Within HSE06, sulvanite-type Cu₃TaS₄ is found to have a calculated band gap of 2.93 eV. In the lab, Cu3TaS4 (P-43m) shows a band gap of 2.75 eV (sulvanite).

Within r2SCAN, rhombohedral La2 O6 Pb1 Sn1 (R3, #146) is found to have a calculated band gap of 3.11 eV.

Within Hartree-Fock, trigonal Ni1 O6 S1 Sr1 (P312, #149) ((0001) biaxial strain, ε∥ = +1%, ε⊥ = 0) is found to have a calculated band gap of 11.26 eV.

Within HSE06, hexagonal As1 U1 (P6₃/mmc, #194) (wurtzite-type initial configuration) is found to have a calculated band gap of 0.00 eV. Experiment gives As1 U1 (Fm-3m) a band gap of 0 eV (a metal, no gap).